DFT results

NiGeF6 in R-3; HSE; theoretical E_gap 6.38 eV